Simulation summary

AmCl3 (space group P6_3/m) by r2SCAN shifted to the HSE06 gap -> n_⊥c (λ = 589 nm) 1.99, refractive index for 589 nm light polarised parallel to the c-axis 2.19
C11H14OS (space group P-1) by r2SCAN+rVV10 shifted to the HSE06 gap -> refractive index at 589 nm for light polarized along a 1.59, refractive index (589 nm, 39° from c) 1.84, refractive index at 589 nm for light polarized at 48° to b 1.95
KTiBr3 (space group P1) by r2SCAN+U+rVV10 shifted to the HSE06 gap -> refractive index at 589 nm nearly normal to the ac plane 1.84, refractive index (589 nm, 5° from c) 1.85, refractive index at 589 nm nearly normal to the bc plane 1.92
Ba2ThP2N6 (space group R-3m) by r2SCAN shifted to the HSE06 gap -> n_⊥c (λ = 589 nm) 2.39, refractive index for 589 nm light polarised parallel to the c-axis 2.10
CaSn2Se3 (space group P-3m1) by r2SCAN+rVV10 shifted to the HSE06 gap -> n_⊥c (λ = 589 nm) 4.82, refractive index for 589 nm light polarised parallel to the c-axis 4.15
Cs2TiS3 (space group Cmcm) by r2SCAN+rVV10 shifted to the HSE06 gap -> refractive index at 589 nm for light polarized along a 2.25, RI at 589 nm (along b) 2.34, refractive index for 589 nm light polarised parallel to the c-axis 3.03
C5H5ClN2 (space group P2_1/c) by r2SCAN+rVV10 shifted to the HSE06 gap -> refractive index (589 nm, 7° from c) 1.64, RI at 589 nm (along b) 1.98, refractive index at 589 nm nearly normal to the bc plane 2.07
NaHgNpCl6 (space group P312) by r2SCAN+rVV10 shifted to the HSE06 gap -> n_⊥c (λ = 589 nm) 1.70, refractive index for 589 nm light polarised parallel to the c-axis 1.63
Fr3LaBi2O6 (space group P-3m1) by r2SCAN+rVV10 shifted to the HSE06 gap -> n_⊥c (λ = 589 nm) 2.07, refractive index for 589 nm light polarised parallel to the c-axis 2.01
Sr2(BO3)Br (space group P-3m1) by r2SCAN shifted to the HSE06 gap -> n_⊥c (λ = 589 nm) 1.74, refractive index for 589 nm light polarised parallel to the c-axis 1.72
PmTb3N4 (space group P2/c) by r2SCAN shifted to the HSE06 gap -> n(589 nm) at 29° from the a axis 2.81, refractive index (589 nm, 49° from c) 2.82, RI at 589 nm (along b) 2.83
La3CmO4Cl4 (space group Pmm2) by r2SCAN shifted to the HSE06 gap -> refractive index at 589 nm for light polarized along a 2.01, RI at 589 nm (along b) 2.01, refractive index for 589 nm light polarised parallel to the c-axis 1.98
YAgSnTe3 (space group P21/m) by r2SCAN+rVV10 shifted to the HSE06 gap -> index of refraction for 589 nm light polarized perpendicular to the bc-plane 4.58, refractive index for 589 nm light polarised parallel to the c-axis 5.54, RI at 589 nm (along b) 5.68
CuAlGe2S6 (space group C2/c) by r2SCAN shifted to the HSE06 gap -> refractive index for 589 nm light polarised parallel to the c-axis 2.65, RI at 589 nm (along b) 2.66, index of refraction for 589 nm light polarized perpendicular to the bc-plane 2.70
SrAl2TiO6 (space group C2/c) by r2SCAN shifted to the HSE06 gap -> refractive index at 589 nm nearly normal to the bc plane 1.73, RI at 589 nm (along b) 1.78, refractive index (589 nm, 5° from c) 1.82
C10H14Cu2I2N4Se2 (space group P2_1/c) by r2SCAN+rVV10 shifted to the HSE06 gap -> refractive index (589 nm, 33° from c) 1.95, RI at 589 nm (along b) 2.08, n(589 nm) at 46° from the a axis 2.13
celsian-type BaAl2Ge2O8 by r2SCAN shifted to the HSE06 gap -> n(589 nm) at 37° from the a axis 1.62, RI at 589 nm (along b) 1.63, refractive index (589 nm, 26° from c) 1.64
C26H22MnN12 (space group P-1) by r2SCAN+rVV10 shifted to the HSE06 gap -> n(589 nm) at 27° from the a axis 1.68, refractive index (589 nm, 34° from c) 1.79, refractive index at 589 nm for light polarized at 8° to b 1.98
PrOF (space group R-3m) by r2SCAN shifted to the HSE06 gap -> n_⊥c (λ = 589 nm) 1.85, refractive index for 589 nm light polarised parallel to the c-axis 1.82
AuAsO4 (space group Cc) by r2SCAN+rVV10 shifted to the HSE06 gap -> RI at 589 nm (along b) 1.86, refractive index (589 nm, 33° from c) 2.01, n(589 nm) at 15° from the a axis 2.36
LaAgSe2 (space group Cc) by r2SCAN+rVV10 shifted to the HSE06 gap -> n(589 nm) at 53° from the a axis 2.84, refractive index (589 nm, 19° from c) 2.95, RI at 589 nm (along b) 2.96
FeTi2O2(PO4)2 (space group P2_1/c) by r2SCAN+U shifted to the HSE06 gap -> n(589 nm) at 41° from the a axis 1.94, RI at 589 nm (along b) 1.97, refractive index (589 nm, 12° from c) 2.16
MgFeAl6Si2O12(BO3)2 (space group Pmc2_1) by r2SCAN+U shifted to the HSE06 gap -> refractive index at 589 nm for light polarized along a 1.63, RI at 589 nm (along b) 1.64, refractive index for 589 nm light polarised parallel to the c-axis 1.61
RbLiSrCl4 (space group P2_1/m) by r2SCAN+rVV10 shifted to the HSE06 gap -> RI at 589 nm (along b) 1.65, refractive index at 589 nm nearly normal to the bc plane 1.66, refractive index (589 nm, 6° from c) 1.67